Q: What does r2SCAN+SOC give for the (101) surface of Pt3Ga (I4/mcm) (9.0 Å film)?
A: The calculated band gap is 0.00 eV.

Q: What does GGA-PBEsol give for the (100) facet of TaVMo (P4/nmm) (d_slab = 6.2 Å)?
A: The calculated band gap is 0.00 eV.

Task: estimate the HSE06 hybrid DFT result for the (010) facet of CsZnInP₂ (C2/m) (d_slab = 8.3 Å).
Answer: calculated band gap 1.32 eV

Task: estimate the HSE12 result for the (010) facet of Cu₂AsSe₂S (Cmc2₁) (d_slab = 7.3 Å).
Answer: calculated band gap 0.00 eV

Q: What does HSE06 hybrid DFT give for BeAg₂SnTe₄ (I-42m) (remark: doubtful)?
A: The calculated band gap is 0.30 eV.

Task: estimate the HSE06 hybrid DFT result for the (001) facet of LaZn₂In (Pmma) (d_slab = 23.0 Å).
Answer: calculated band gap 0.00 eV

Task: estimate the GGA-PBEsol result for Ba₃Zn₁₁ (Immm).
Answer: calculated band gap 0.00 eV

Q: What does HSE06 hybrid DFT give for the (11-20) facet of SrMgAu₂Ge₂ (P-3m1) (d_slab = 4.4 Å)?
A: The calculated band gap is 0.00 eV.

Task: estimate the SCAN+rVV10 result for the (100) facet of Sr₂Pd₄As₃ (I-4m2) (d_slab = 6.4 Å).
Answer: calculated band gap 0.00 eV

Task: estimate the r2SCAN meta-GGA result for Cd₂ZnSeTe₂ (Cm).
Answer: calculated band gap 1.14 eV

Task: estimate the r2SCAN meta-GGA result for the (001) facet of NaCl-type NpN (d_slab = 14.4 Å).
Answer: calculated band gap 0.00 eV
In experiments on bulk NpN (NaCl type, Fm-3m), the band gap is 0 eV (metallic, no gap).

Task: estimate the rev-vdW-DF2 result for the (010) facet of IrGaAl₄ (I4₁/amd) (d_slab = 10.5 Å).
Answer: calculated band gap 0.00 eV

Task: estimate the HSE06 hybrid DFT result for KBaHgSb (F-43m) (remark: doubtful: the k-points may have missed a band edge, or a crossing of bands).
Answer: calculated band gap 1.40 eV

Q: What does HSE06 hybrid DFT give for the (10-10) facet of TiNi₃Zn₂ (P-3m1) (d_slab = 3.5 Å)?
A: The calculated band gap is 0.00 eV.

Task: estimate the r2SCAN meta-GGA result for the (10-11) facet of hcp Al (P6₃/mmc) (d_slab = 10.9 Å).
Answer: calculated band gap 0.00 eV
In experiments on bulk Al (Fm-3m), the band gap is 0 eV (a metal, no gap).

Q: What does r2SCAN+rVV10 give for Pt3RhNi2Al6 (I4mm)?
A: The calculated band gap is 0.00 eV.